MS0 run on B20 PtAl (space group P213), Si substituting for Pt, 3.12% Si finished: density of states within about 0.4 eV of the Fermi level = 0.159 states/eV per atom
r²SCAN run on wadsleyite (Mg2SiO4) (space group Imma), As substituting for Si, 1 in 4 (remark: doubtful: two programs disagree under PBEsol) finished: substitution energy = 6.47 eV
r²SCAN run on rhombohedral Ca₄Mg₃ (space group R3̄, #148) finished: density of states within about 0.4 eV of the Fermi level = 0.824 states/eV per atom
mBEEF run on tetragonal LiNi₂P₂ (space group I4/mmm, #139), Cd incorporated on the Li sublattice, 1 in 5 finished: density of states within about 0.4 eV of the Fermi level = 0.473 states/eV per atom
SevenNet-l3i5 (machine-learned potential) run on Sr3ScTi2O9 (space group P-3m1), N substituting for O (next to 2 Ti), 1 in 18 finished: substitution energy = 4.74 eV
r2SCAN+D3(BJ) run on monoclinic AgNCO (space group P2₁/m, #11), As incorporated on the N sublattice, 1 in 8 finished: substitution energy = 1.45 eV
GGA-PBEsol run on tetragonal Ag₂Zn₂Sn (space group P4/mbm, #127), (100) face, 7.8 Å film finished: surface energy = 0.75 J/m2
HISS run on tetragonal RhCu₄Al₅ (space group P4/m, #83), (110) face, 13.9 Å film (remark: doubtful) finished: density of states within about 0.2 eV of the Fermi level = 0.234 states/eV per atom
r²SCAN run on tetragonal SnSi₂As₄ (space group P4̄2m, #111), Al incorporated on the Sn sublattice, 1 in 4 finished: theoretical widest gap near the Fermi level = 0.204 eV, theoretical gap between filled and empty levels = 0.000 eV
HSE run on FeRh4AuGa2 (space group P4/mmm), neutral Fe-on-Au antisite, 32-atom cell finished: density of states within about 0.4 eV of the Fermi level = 0.325 states/eV per atom, spin polarisation near the Fermi level = -21.73 %, net spin moment of the cell = 25.19 μB, largest spin moment on one atom = 3.683 μB
PET-OMAD-S+D3(BJ) (machine-learned potential) run on monoclinic TaMoReS₆ (space group Cm, #8), 2D slab, 1 layer finished: formation energy = -0.87 eV/atom
mBEEF run on hexagonal In₃As₂Sb (space group P6₃mc, #186), Si incorporated on the As sublattice (site 1 of 2), 1 in 12 finished: substitution energy = 1.50 eV
GFN1-xTB (tight binding) run on trigonal NbW₃Se₇Te (space group P3m1, #156) finished: density of states within about 0.4 eV of the Fermi level = 0.374 states/eV per atom
SCAN+rVV10 run on tetragonal LaRu₂Si₂N (space group I4/mmm, #139), (100) face, 10.2 Å film finished: density of states within about 0.2 eV of the Fermi level = 0.376 states/eV per atom
r²SCAN run on tetragonal Hf₄TiZn₅ (space group P4/mmm, #123), (101) face, 12.6 Å film finished: mean distance to the nearest neighbour = 2.775 Å, distance between the film's outermost nuclei = 12.00 Å, shortest distance between two atoms = 2.684 Å
HSE run on Y2MnSeS3 (space group R-3m) finished: largest spin moment on one atom = 4.468 μB
GGA-PBEsol run on orthorhombic Ca₂Pt₂Ge (space group Fdd2, #43) (remark: without LO-TO splitting) finished: highest zone-center phonon = 257 cm-1
GGA-PBEsol run on CoSnF6 (space group R-3), (10-10) surface, 7.6 Å film finished: largest spin moment on one atom = 2.600 μB
HSE run on rhombohedral CsInF₃ (space group R3̄, #148), Cl incorporated on the F sublattice, 1 in 18 finished: theoretical widest gap near the Fermi level = 3.897 eV, theoretical gap between filled and empty levels = 3.897 eV
HISS+SOC run on cubic CsKSiH₆ (space group F4̄3m, #216), (110) face, 5.7 Å film finished: theoretical band gap = 3.63 eV
GGA-PBEsol run on tetragonal Mg₂CdZn₂O₅ (space group I4̄m2, #119), La incorporated on the Mg sublattice, 1 in 10 finished: substitution energy = -0.91 eV
LDA run on tetragonal In₂CS (space group P4̄m2, #115) finished: volume = 20.2 Å³/atom
HSE run on trigonal RbKCd₂As₂ (space group P3̄m1, #164) finished: volume = 31.5 Å³/atom
LDA run on tetragonal Cs₂ZnSnTe₄ (space group I4̄2m, #121), (100) face, 18.0 Å film finished: theoretical smallest direct gap = 1.062 eV
HSE12 run on B1 CrN, (001) face, 6.1 Å film (remark: not the ground state; doubtful: this k-mesh is coarse for a metal) finished: work function = 4.77 eV
r²SCAN run on cubic NdPd₃S₄ (space group Pm3̄n, #223), neutral vacancy on the Nd sublattice, 32-atom cell, from the pure elements (remark: doubtful: it includes the strain energy of another functional's geometry) finished: formation energy = 6.07 eV
GGA-PBEsol run on triclinic Pd₂Au₄InSn₇ (space group P1, #1) (remark: doubtful: the cell and its end members may not have kept one structure) finished: energy of mixing from PdAu2Sn4 and PdAu2In4 in the C2/m structure = 3.872 meV/atom
r²SCAN run on orthorhombic Mg₃PtPd (space group Cmcm, #63), (010) face, 15.9 Å film finished: surface energy = 0.64 J/m2
r²SCAN run on trigonal SrRuFeO₆ (space group P312, #149) finished: magnetic moment = 0.67 μB/atom
PBEsol+SOC run on monoclinic GdTaO₄ (space group P2/c, #13), Sc incorporated on the Gd sublattice, 1 in 4 (remark: doubtful) finished: net spin moment of the cell = 20.86 μB, largest spin moment on one atom = 6.740 μB, largest orbital moment on one atom, in size = 0.015 μB
DD-r2SCANH run on orthorhombic In₃AlP₂As₂ (space group Amm2, #38) finished: theoretical widest gap near the Fermi level = 1.460 eV, theoretical gap between filled and empty levels = 1.460 eV
HSE run on orthorhombic HfZr₃N₄O₂ (space group Amm2, #38) finished: volume = 17.5 Å³/atom